DFT results

rev-vdW-DF2 run on Ru in P63/mmc, (0001) surface (remark: not checked against measurements) finished: E_surf = 2.98 J/m²
r2SCAN+rVV10 run on Si3N4 in the amorphous state, reaction Si-N + NH3 → Si-NH2 + H-N of one molecule with one Si-N bond, on average for 3 bonds taken as representative (remark: this method missed its lab check on reaction energies; a learned potential made the glass; many such bonds gave no path; at some sites the attacked bond doesn't fully break) finished: reaction energy relative to the gas-phase molecule and the pristine glass (negative = exothermic) = 1.83 eV
r2SCAN+rVV10 run on vacuum-separated HfO2 (101) slab containing 5 cation planes and constructed from the tetragonal structure (space group P42/nmc), indexed with a = 3.6 Å, b = 3.6 Å, c = 5.2 Å, 2 × (O → 2 F) per 45 Å² surface cell on each side (remark: not checked against measurements; it may have no barrier to the lower form; only metastable) finished: percent change in the distance between cation planes 1 and 2 with respect to the bulk (counting inward from each surface and averaging the two) = 3.1 %, percent change in the distance between cation planes 2 and 3 with respect to the bulk (counting inward from each surface and averaging the two) = 1.6 %
r²SCAN run on low-density non-crystalline InGaZnO4 (mass density 4.75 g/cm³), Ga atom (with a share of the trapped electrons; neighbours O at 1.82, 1.85 and 1.87 Å; nearest metal In at 2.62 Å; 1.87 Å from the defect) at an O vacancy (charge 0; the missing O was bonded to 2 In and 1 Ga; nearest metals Ga at 1.9 Å, In at 1.9 Å, In at 2.4 Å, Zn at 3.3 Å and Zn at 3.4 Å) (remark: such values missed their lab check; a learned potential made the glass; the structure isn't a minimum in HSE06) finished: ⁷¹Ga quadrupolar coupling constant C_Q = 11.8 MHz, EFG asymmetry parameter η = 0.63
r2SCAN+rVV10 run on BuNH2 adsorbed on amorphous SiO2 with 2.1 OSiMe3 and 2.1 OH per nm², non-dissociative adsorption, θ = 0.69 nm⁻² (remark: distant slab atoms move, so it may depend on the cell's size; one small patch, and a learned potential made the glass; the surface is metastable, as it has a lower form) finished: Bader net charge on the adsorbed molecule or its fragments = 0.09 e, vacuum level shift upon adsorption = -0.16 eV
r²SCAN run on c-Si, substitutional arsenic neighboring substitutional boron, charge 0, C3v symmetry, local vibrational mode: the 2nd highest of 2 (remark: less sure, as it changed much in a smaller cell) finished: ω_harm = 526 cm⁻¹, ω_harm (defect B: ¹¹B → ¹⁰B) = 541 cm⁻¹
PBE0-D3(BJ) run on the gas-phase reaction In(Me-amd)3 + H2O → In(OH)(Me-amd)2 + HMe-amd, Me-amd: N,N'-dimethylacetamidinato (remark: not checked against measurements) finished: enthalpy change of the reaction at 298 K = 34.5 kJ/mol, ΔrS(298 K, 1 bar) = 39 J/(mol K)